First-principles data

PdNi₇Ge₂Si₆ [Pm], neutral Ni monovacancy (next to 2 Ni, 2 Pd and 6 Si), vs. pure elements, 32 atoms/cell by GGA-PBEsol => defect formation energy 2.24 eV
SnSiGe₂ [Pmm2], neutral antisite Sn on the Si sublattice (site 3 of 3), vs. pure elements, 32 atoms/cell by DFT-LDA (remark: doubtful: it includes the strain energy of another functional's geometry) => defect formation energy -0.31 eV
W2Mo2S5Te3 [P3m1], neutral Te vacancy (site 1 of 3), 48-atom cell, from the pure elements by DFT-LDA (remark: doubtful: it includes the strain energy of another functional's geometry) => defect formation energy 2.16 eV
Nb₆MnRh [Pm3̄], neutral antisite Mn on the Nb sublattice, vs. pure elements, 32 atoms/cell by MACE-MPA-0 (machine-learned potential) => defect formation energy 0.60 eV